DFT results

formula; space group; method; result
WSi2N4; P6_3/mmc; PBE; "mass per unit volume 6.13 g/cc; ΔE vs. competing phases -75 meV/atom; E_coh 6.44 eV per atom"
LaIrC2; Cc; r²SCAN; volume 15 A^3/atom
Gd3Sc2Sn3; P6_3/mcm; r²SCAN; enthalpy of formation -0.8 eV per atom
GdBi2O4F; P4/mmm; r²SCAN; "maximum local magnetic moment 6.88 μB; saturation magnetisation μ_0M_s 0.00 T; lowest energy among non-FM spin configurations, referenced to FM -1 meV per magnetic atom"
NaV2Cl6; R3; r²SCAN+U; "FM stabilisation energy with both spin configurations on a common structure 8.2 meV per magnetic atom; shift in FM stabilisation energy relative to antiparallel order for each 1% of volume expansion -0.20 meV per magnetic atom; excess volume ΔV/V of the FM configuration over the antiparallel configuration -0.10 %; ratio of local moment magnitudes in the ferromagnetic state to those in the antiferromagnetic state 1.01"
NiFeF6; P21/c; r²SCAN+U; enthalpy of formation -2.2 eV per atom
LiTaWO6; Ima2; r²SCAN; "mass per unit volume 5.52 g/cc; ΔE vs. competing phases 78 meV/atom; E_coh 6.43 eV per atom"
LaOSe; I41/acd; r²SCAN+rVV10; volume 21 A^3/atom